* Cu2O(100) with 5.6 bridging OH per nm² (a model of copper's native oxide), dicarbonyl(methylcyclopentadienyl)(nitrosyl)molybdenum adsorbed, 1.43 nm² cell, gas at 10 Pa: transition-state theory on r2SCAN+rVV10 (remark: not checked against measurements) log10 of the equilibrium fractional coverage by the intact molecule, ignoring reactions (250 °C) -6.2
* amorphous Al<sub>2</sub>O<sub>3</sub> with 7.2 OH/nm², MoO2Cl2 adsorbed on a full inhibitor layer of HCOOH (bound by HCOOH + OH* → CHO2* + H2O; 4.5 per nm²), less one molecule per cell,, 10 Pa gas pressure, 1.11 nm² cell: transition-state theory on optB88-vdW//r2SCAN+rVV10 (remark: not checked against measurements; one patch of a glass that a learned potential made; the slab has a lower form; with estimated vibrations) log10 of the equilibrium fractional coverage by the intact molecule, ignoring reactions (400 °C) -7.2
* Ru(0001) (clean surface), (1,3-cyclohexadiene)(p-cymene)ruthenium adsorbed on a full inhibitor layer of aniline (bound by aniline → C6H6N* + ½ H2; 1.9 per nm²), 10 Pa gas pressure, 1.57 nm² cell: transition-state theory on r2SCAN+rVV10 (remark: not checked against measurements; with estimated vibrations) log10 of the equilibrium fractional coverage by the intact molecule, ignoring reactions (250 °C) -4.3
* amorphous Si<sub>3</sub>N<sub>4</sub> film surface with NH<sub>2</sub> and NH site densities of 4.3 and 4.3 nm⁻², respectively, tricarbonyl(2,3-dimethylbutadiene)ruthenium adsorbed on a full inhibitor layer of acetic acid (bound by AcOH + NH2* → C2H3O2* + NH3; 4.3 per nm²), 10 Pa gas pressure, 1.16 nm² cell: transition-state theory on HSE06-D3(BJ)//r2SCAN+rVV10 (remark: not checked against measurements; one patch of a glass that a learned potential made; the slab has a lower form; with estimated vibrations) log10 of the equilibrium fractional coverage by the intact molecule, ignoring reactions (250 °C) -8.6